Computed values

We ran DFT (PBEsol) on V4PbSiN2 in P2/m and found that its density of states within about 0.2 eV of the Fermi level is 0.904 states/eV per atom, its shear modulus (Hill average) is 46.53 GPa, its Young's modulus (Hill average) is 128.5 GPa, its Poisson's ratio (Hill average) is 0.381, its longitudinal speed of sound in a polycrystal is 5.558 km/s and its transverse speed of sound in a polycrystal is 2.437 km/s.
We ran DFT (PBEsol) on LiMgFeO3 in Imm2 (remark: doubtful: it relaxed to a cell whose proportions differ from the given one's by over 8%) and found that its mean electron mass is 2.68 m_e.
We ran r2SCAN meta-GGA on TiZrCN in R3m, no. 160 (-0.8% uniaxial strain parallel to [1-100]) and found that its theoretical band gap is 0.00 eV.
We ran HSE06 hybrid DFT on thortveitite-type Sc₂Ge₂O₇ (at 12 gigapascals) and found that its change in volume is -6.964 %.
We ran MACE-MPA-0 (machine-learned potential) on NiCu2Sn4 in R-3m (-1.5% biaxial strain in the (0001) plane) and found that its volume is 19.9 Å³/atom.
When HfPdCuIn in F-43m is calculated with SevenNet-0 (machine-learned potential), the elastic constant C11 is 143.6 GPa, the elastic constant C12 is 150.1 GPa and the elastic constant C44 is 33.83 GPa.
We ran r2SCAN+D3(BJ) on Bi₄Sb₂Se₉ in Cm, no. 8 and found that its density is 6.984 g/cm³, its mean distance to the nearest neighbour is 2.854 Å, its lattice constant a is 19.60 Å, its lattice constant b is 4.102 Å, its lattice constant c is 13.59 Å and its β of the conventional cell is 128.8 °.
When V4Co in Fmmm (at 12 GPa) is calculated with r2SCAN meta-GGA, the volume is 11.9 Å³/atom.
When Sn3Si2GeN8 in Cm (at 5 GPa) is calculated with DFT (PBEsol) (remark: doubtful), the static permittivity is 18.7.
When HfPt₂Se₄Te₂ in Cm, no. 8 ((001) plane strained biaxially by +2%) is calculated with r2SCAN+rVV10, the density of states within about 0.2 eV of the Fermi level is 0.131 states/eV per atom.
We ran SCAN+rVV10 on HfPt₂S₃Se₃ in P3m1, no. 156 and found that its hole mass (harmonic mean over directions) is 0.262 m_e.
We ran PET-OMat-S (machine-learned potential) on TaTiCo4Mo2 in P-4m2 and found that its shear modulus (Hill average) is 58.55 GPa, its Young's modulus (Hill average) is 159.2 GPa, its elastic constant C11 is 282.4 GPa, its elastic constant C12 is 116.0 GPa, its elastic constant C13 is 166.6 GPa and its elastic constant C33 is 239.0 GPa.
When PtAlIn in P4/nmm, no. 129 is calculated with HSE06 hybrid DFT, the energy of formation is -0.80 eV/atom.
We ran vdW-DF3-opt2 on In₂GaAs₃ in P-4m2, no. 115 and found that its energy of formation is -0.21 eV/atom.
We ran DFT-LDA on ScICl in P-1 and found that its theoretical band gap is 0.00 eV.
When LaRuSnSi in P21/m is calculated with r2SCAN meta-GGA, the density of states within about 0.2 eV of the Fermi level is 0.339 states/eV per atom, the shear modulus (Hill average) is 54.46 GPa, the Young's modulus (Hill average) is 139.7 GPa, the Poisson's ratio (Hill average) is 0.282, the longitudinal speed of sound in a polycrystal is 4.930 km/s and the transverse speed of sound in a polycrystal is 2.716 km/s.